First-principles data

Calculations on C10H6N2S3 in P21 with r2SCAN+rVV10 shifted to the HSE06 gap yield a long-wavelength refractive index of 2.06, a high-frequency relative permittivity of 4.24, an index of refraction n for 589 nm light of 2.22, a long-wavelength birefringence of 0.646, a birefringence Δn at 589 nm of 0.851 and a reciprocal dispersive power of 6.6.

Calculations on C<sub>19</sub>H<sub>13</sub>Br<sub>2</sub>N<sub>3</sub>O<sub>2</sub> in C2/c with r2SCAN+rVV10 shifted to the HSE06 gap yield a long-wavelength refractive index of 1.85, a high-frequency relative permittivity of 3.41, an index of refraction n for 589 nm light of 1.92, a long-wavelength birefringence of 0.477, a birefringence Δn at 589 nm of 0.566 and a reciprocal dispersive power of 13.